Calculated properties

Formula, Space group, Case, Functional, Remark, Result
PaMn2, Fd-3m, -, "r²SCAN, for the best-conducting or the mean polarisation", above a zero of ε1 at 0.40 eV that is too damped to count, lowest plasmon excitation energy (polarization-averaged or polarized along the best-conducting direction) 11.57 eV
Hg9Sc2Ge4F24, P-3, (0001) surface, r²SCAN+D4, -, WF 3.55 eV
Cu2HfSe3, C2/m, (100) surface, r²SCAN, -, surface energy per unit area 0.31 J m⁻²
Si2C5, Pna21, -, r²SCAN, without LO-TO splitting, highest-frequency Γ mode without LO–TO splitting 1749 cm^-1
V3GeC2, P63/mmc, -, r²SCAN, -, modulus of rigidity (G) 122 GPa; Young's modulus of elasticity 304 GPa
SnGeTe2, R3m, "temperature: 300, bands: hse06, carriers: holes, doping: 19", phonons at Γ and the response to a field (r²SCAN+rVV10), -, static dielectric constant εs (AMSET input) 157.7; effective polar optical phonon energy 17 meV
Sc2WO6, P42/mnm, (110) surface, r²SCAN, -, surface energy per unit area 0.94 J m⁻²
TmIrTe, F-43m, -, r²SCAN+rVV10, -, K0 127 GPa
Bi2MgSnSeS4, P3m1, -, r²SCAN, -, volume per atom 25.2 Å^3/atom
CaPb2, P-3m1, -, optB86b-vdW, -, magnetic moment 0.00 μB per atom
Tb11CdAuGe8Si3O42, C2/m, -, "r²SCAN, harmonic", -, one-dimensional root-mean-square displacement of germanium at 298 K from r2SCAN 0.052 Å
BaCd2Zn4, I4/mmm, -, r²SCAN, -, "second-largest principal plasma energy ħω_p as a fraction of the largest 0.89; solar absorption efficiency of a flat surface 30 %; T_vis (daylight, 10 nm thick film) 15 %; plasmonic figure of merit −ε′/ε″ at 350 nm 1.40; reflectivity at 350 nm 73 %; difference in reflectivity between polarization directions at a wavelength of 350 nm 1 points"